Simulation summary

[LDA] rhombohedral Ti2SnN (R3m, #160), (11-20) surface, 6.1 Å film: electronic density of states near the Fermi level (within about 0.2 eV) = 0.602 states/eV per atom
[r2SCAN+SOC] 1T-titanium disulfide (P-3m1, #164), Bi dopant on a S site (BiS), 1 in 18 (remark: doubtful: it includes the strain energy of another functional's geometry): substitution energy = 2.18 eV
[r2SCAN+SOC] rhombohedral Mo2C (dimolybdenum carbide) (R-3m, #166), (11-20) surface, 7.4 Å film: workfunction = 4.02 eV [experimental value: Mo2C (phase not stated): work function = 4.74 eV]
[HSE06] monoclinic Ni3Al8 (C2/m, #12), neutral missing Ni atom (VNi) (next to 12 Al), 33-atom cell: electronic density of states near the Fermi level (within about 0.4 eV) = 0.366 states/eV per atom
[r2SCAN+D3(BJ)] monoclinic RhNbO4 (P2/c, #13): V/N = 10.9 A^3/atom
[r2SCAN+D3(BJ)-ATM] orthorhombic VWAsP (Pmn21, #31), (010) surface, 5.7 Å film: workfunction = 4.96 eV
[HSE06] cubic KBaSb (F-43m, #216), (110) surface, 8.6 Å film: γ_surf = 0.36 J/m²
[r²SCAN] Co2Ni6SiGe3 (Pm), neutral Co vacancy (next to 5 Ge and 8 Ni), 24-atom cell: average outward breathing displacement of the defect's nearest neighbours = -0.022 Å, maximum host-atom displacement Δr_max = 0.101 Å
[PBEsol] rhombohedral GeHfO3 (R3m, #160), vanadium dopant on a Hf site, 1 in 9 (remark: doubtful): substitution energy = 3.87 eV
[HISS] hexagonal Mn3Ge (P63/mmc, #194): electronic density of states near the Fermi level (within about 0.4 eV) = 0.381 states/eV per atom, spin polarisation of the electronic states near the Fermi level = -27.97 %, maximum site-projected spin moment = 3.624 μB [experimental value: ordered moment = 2.4 μB (D0_19, for Mn, 77 K, composition Mn3.4Ge)]
[PET-OMAD-S (machine-learned potential)] hexagonal Nb4B7C (P-6m2, #187): G_VRH = 183.2 GPa, aggregate Young's modulus Y (VRH) = 444.1 GPa, maximum phonon frequency at Γ (simulation cell) = 895.6 1/cm, Hill-averaged Poisson ratio = 0.212, speed of sound (longitudinal, polycrystalline) = 8.675 km s⁻¹, polycrystalline transverse sound velocity = 5.242 km s⁻¹
[LDA] hexagonal Ni3AgIn2 (P-6m2, #187), neutral antisite Ag on the Ni sublattice (AgNi), 36-atom cell, from the pure elements (remark: doubtful: it includes the strain energy of another functional's geometry): formation energy E_f = 0.15 eV